Calculated properties

Ta2S3 in No. 182
functional: r2SCAN
electron mass (in the ab plane): 0.88 m_e
electron mass (along c): 0.50 m_e

ReK2BrCl6 in No. 1
functional: r2SCAN+rVV10
electron mass (at 3° from a): 1.3 m_e
electron mass (at 13° from the normal to the ab plane): 4.7 m_e

VY3O6 in No. 36
functional: r2SCAN+U
electron mass (along a): 14 m_e
electron mass (along c): 18 m_e

ScBiTl2Te4 in No. 10
functional: r2SCAN+rVV10
electron mass (at 7° from [101]): 0.18 m_e
electron mass (along b): 0.28 m_e
electron mass (at 12° from [10−1]): 0.98 m_e

Ta2MnRa3O9 in No. 164
functional: r2SCAN+U
electron mass (in the ab plane): 1.0 m_e
electron mass (along c): 2.2 m_e

RbPbSmBr6 in P-31c
functional: r2SCAN+rVV10
electron mass (in the ab plane): 7.7 m_e
electron mass (along c): 25 m_e

CdSb2O6 in No. 162
functional: r2SCAN
electron mass (in the ab plane): 0.26 m_e
electron mass (along c): 0.31 m_e

GdAgTe2 in P-421m
functional: r2SCAN+rVV10
electron mass (in the ab plane): 0.63 m_e
electron mass (along c): 0.68 m_e

C14H12Co3N2O12 in P-1
functional: r2SCAN+rVV10
electron mass (at 5° from [111]): 2.7 m_e
electron mass (at 6° from [11−1]): 3.4 m_e
electron mass (at 10° from [1−10]): 31 m_e

Cu3Ag2Cl8 in No. 2
functional: r2SCAN
electron mass (at 7° from b): 4.3 m_e

RhNiRbS3 in No. 11
functional: r2SCAN
electron mass (along b): 4.3 m_e
electron mass (at 12° from [101]): 20 m_e

TiZrS4 in No. 164
functional: r2SCAN+rVV10
electron mass (in the ab plane): 0.74 m_e
electron mass (along c): 3.4 m_e

BiAu2Rb4P in No. 38
functional: r2SCAN+rVV10
electron mass (along a): 0.29 m_e
electron mass (along b): 0.56 m_e
electron mass (along c): 0.81 m_e

Sn2PdSr2O8 in No. 12
functional: r2SCAN
electron mass (at 24° from the normal to the ab plane): 1.6 m_e
electron mass (at 4° from [10−1]): 4.3 m_e
electron mass (along b): 4.7 m_e

UAgFrSe3 in No. 63
functional: r2SCAN+rVV10
electron mass (along c): 1.1 m_e
electron mass (along a): 4.9 m_e

Ba2GaMoO6 in I4/mmm
functional: r2SCAN+U
electron mass (in the ab plane): 2.3 m_e
electron mass (along c): 1.3 m_e

BiMgBa2Sb in No. 36
functional: r2SCAN+rVV10
electron mass (along a): 0.18 m_e
electron mass (along c): 0.67 m_e
electron mass (along b): 0.91 m_e

Ag2AlF5 in Cmcm
functional: r2SCAN
electron mass (along b): 0.55 m_e
electron mass (along a): 0.66 m_e
electron mass (along c): 0.84 m_e

C8H4Br6 in No. 15
functional: r2SCAN+rVV10
electron mass (at 5° from a): 1.5 m_e
electron mass (along b): 3.4 m_e
electron mass (at 5° from the normal to the ab plane): 20 m_e

La2Si2O7 in P1
functional: r2SCAN
electron mass (at 28° from the normal to the ab plane): 2.7 m_e
electron mass (at 2° from a): 13 m_e
electron mass (at 28° from b): 16 m_e

ThCr2Si2-type Co2RbSe2 in No. 139
functional: r2SCAN
electron mass (in the ab plane): 5.3 m_e
electron mass (along c): 15 m_e

C4H10Cl3N2O2U in No. 2
functional: r2SCAN+rVV10
electron mass (along [111]): 22 m_e

TiCsGeI6 in No. 5
functional: r2SCAN+U+rVV10
electron mass (at 3° from the normal to the bc plane): 3.5 m_e
electron mass (along b): 22 m_e
electron mass (at 3° from c): 24 m_e

SnPbRb2Cl6 in No. 14
functional: r2SCAN+rVV10
electron mass (along a): 0.33 m_e
electron mass (along b): 0.40 m_e
electron mass (normal to the ab plane): 2.1 m_e